Simulation summary

formula  symmetry  case  functional  result  experimental value
ordered GaP0.6As0.4  Cm, no. 8  P = 3 GPa  GGA-PBEsol  lattice constant a 12.80 Å; lattice parameter b 3.862 Å; unit-cell edge length c 9.455 Å; ρ_calc 4.827 g/cm^3; average nearest-neighbor distance ⟨dNN⟩ 2.345 Å; smallest first-neighbour distance of phosphorus 2.325 Å  -
Ni4Au  R-3m, no. 166  -  r²SCAN  lattice constant a 2.620 Å; unit-cell edge length c 30.95 Å; ρ_calc 11.69 g/cm^3; average nearest-neighbor distance ⟨dNN⟩ 2.471 Å; smallest first-neighbour distance of nickel 2.433 Å; largest Ni–ligand distance in the first coordination shell 2.742 Å  -
Mg6NiPtPd4  I4/mmm  +1.6% uniaxial strain along [001]  r²SCAN  lattice constant a 4.233 Å; unit-cell edge length c 20.61 Å; ρ_calc 7.422 g/cm^3; average nearest-neighbor distance ⟨dNN⟩ 2.715 Å; smallest first-neighbour distance of platinum 2.694 Å; largest Pt–ligand distance in the first coordination shell 2.993 Å  -
CdPb3Sn2S6  Pm  -  GGA-PBEsol  lattice constant a 5.853 Å; lattice parameter b 4.056 Å; unit-cell edge length c 12.22 Å; ρ_calc 6.661 g/cm^3; average nearest-neighbor distance ⟨dNN⟩ 2.783 Å; cell angle beta (conventional cell) 90.22 °  -
beryllium telluride  F-43m, no. 216  -  r²SCAN  lattice constant a 5.663 Å; ρ_calc 4.997 g/cm^3; average nearest-neighbor distance ⟨dNN⟩ 2.452 Å; Be–neighbour distance averaged over the 4 closest atoms 2.452 Å  a = 5.626 Å (sphalerite, 298 K), density = 5.09 g/cm³ (zincblende, calculated density)
BaCu2GeS3Se  P1, no. 1  biaxially strained by +1% in the (100) plane  r²SCAN  lattice constant a 6.176 Å; lattice parameter b 6.327 Å; unit-cell edge length c 6.352 Å; ρ_calc 4.564 g/cm^3; average nearest-neighbor distance ⟨dNN⟩ 2.390 Å; smallest first-neighbour distance of sulfur 2.228 Å  -
Sr2FeO2F2  I4/mmm  -1.2% uniaxial strain along [110]  r²SCAN  lattice constant a 3.980 Å; unit-cell edge length c 12.92 Å; ρ_calc 4.887 g/cm^3; average nearest-neighbor distance ⟨dNN⟩ 2.267 Å; smallest first-neighbour distance of fluorine 2.474 Å; largest F–ligand distance in the first coordination shell 2.834 Å  -
TiNi2Si2  I4/mmm, no. 139  -  r²SCAN  lattice constant a 3.590 Å; unit-cell edge length c 9.878 Å; ρ_calc 5.777 g/cm^3; average nearest-neighbor distance ⟨dNN⟩ 2.347 Å  -
half-Heusler ScRhTe  -  -  r²SCAN  lattice constant a 6.276 Å; ρ_calc 7.401 g/cm^3; average nearest-neighbor distance ⟨dNN⟩ 2.718 Å  -
Co2Pt2NiAl  P4mm, no. 99  -  r²SCAN  lattice constant a 2.708 Å; unit-cell edge length c 10.41 Å; ρ_calc 12.91 g/cm^3; average nearest-neighbor distance ⟨dNN⟩ 2.541 Å  -
zinc-blende gallium bismide  F-43m, no. 216  -  r²SCAN  lattice constant a 6.354 Å; ρ_calc 7.218 g/cm^3; average nearest-neighbor distance ⟨dNN⟩ 2.751 Å; Bi–neighbour distance averaged over the 4 closest atoms 2.751 Å  -
FePd3  I4/mmm  -  r²SCAN  lattice constant a 3.882 Å; unit-cell edge length c 7.640 Å; ρ_calc 10.82 g/cm^3; average nearest-neighbor distance ⟨dNN⟩ 2.723 Å  -